Simulation summary

monoclinic HfY5N6 (C2/m); DFT-r2SCAN; Y 4d partial density of states at the Fermi level per eV per Y atom: 0.20; Hf 5d partial density of states at the Fermi level per eV per Hf atom: 0.19; N 2p partial density of states at the Fermi level per eV per N atom: 0.041
orthorhombic GaZr2Y (Cmcm); DFT-r2SCAN; principal EFG component V_zz at the Y site: -1.28 ×10²¹ V/m²; electric field gradient asymmetry η at the yttrium nucleus: 0.05; principal EFG component V_zz at the Ga site: 1.69 ×10²¹ V/m²; electric field gradient asymmetry η at the gallium nucleus: 0.61; absolute value of the nuclear quadrupole coupling constant of gallium: 7.00 MHz; highest zero-field quadrupole resonance frequency of the Ga nuclei: 3.71 MHz
tetragonal Cu4IrY5 (P4/mmm); DFT-r2SCAN; N(E_F): 0.67 per eV per atom
cubic SnPd4Se8 (F-43m); DFT-r2SCAN; principal EFG component V_zz at the Sn site: 0.00 ×10²¹ V/m²
ZnPdF4 (C2/c); DFT-r2SCAN; largest sphere-integrated spin magnetisation: 1.43 μ_B
monoclinic La6Sb5As (C2/m); r2SCAN+rVV10; average net Bader charge per La atom: 1.61 e; average net Bader charge per Sb atom: -1.59 e; average net Bader charge per As atom: -1.71 e
orthorhombic CoFe14Mn (Cmmm); DFT-r2SCAN; plasma energy: 5.53 eV; root mean square (RMS) electron velocity on the Fermi surface: 4.89 ×10⁵ m/s; figure of merit ρ_0λ: 10.5 ×10⁻¹⁶ Ω m²; plasma frequency along the direction where it is lowest: 5.48 eV; maximum plasma frequency: 5.59 eV; ρλ product along the best axis: 9.36 ×10⁻¹⁶ Ω m²
Y2Pt3Zn (P63/mmc); DFT-r2SCAN; G: 64.1 GPa; elastic modulus (E): 168 GPa; lateral contraction ratio ν: 0.31; mass density: 12.5 g/cc; bulk modulus (K): 150 GPa; elastic anisotropy (universal index): 0.82
rhombohedral Cr2AlScS6 (R3); DFT-r2SCAN; average volume per atom: 18.1 Å³/atom
monoclinic AgAlS2O8 (C2/m); DFT-r2SCAN; electron effective mass along a direction 17° from [101]: 0.60 mₑ; electron effective mass along b: 0.61 mₑ; electron effective mass along a direction 12° from [10−1]: 0.69 mₑ
tetragonal Sn3CuNi4La2 (P-4m2); DFT-r2SCAN; CIELAB lightness L*: 74; a* value: 5; CIE 1976 b* coordinate: 5; chroma in the CIE L*a*b* colour space: 7
BiCrSbO6 (P42nm); r2SCAN+U shifted to the HSE06 gap; refractive index perpendicular to the c axis at 589 nm: 1.23; n_c(589 nm): 2.74
monoclinic CrAuBaTe3 (P21/m); r2SCAN+rVV10; energy above the hull (EAH): 58 meV atom⁻¹; cohesive energy per atom: 3.73 eV per atom; mass density: 7.40 g/cc; formation energy with SOC: -0.842 eV per atom
Li2NiGe3O8 (P4332); r2SCAN+U; Curie transition temperature: 0.62 K; mean-field ordering temperature: 0.97 K; Curie–Weiss θ: 0.97 K; magnon bandwidth: 0.41 meV; spin wave stiffness parameter D_sw: 0.82 meV Å²; exchange stiffness: 0.00 pJ/m
trigonal GaCu2Ac3O9 (P-3m1); DFT-r2SCAN; magnitude of m_s(Cu) with SOC: 0.78 μ_B
orthorhombic VCdRbF6 (Imma); r2SCAN+U; net magnetization: 0.00 μB/atom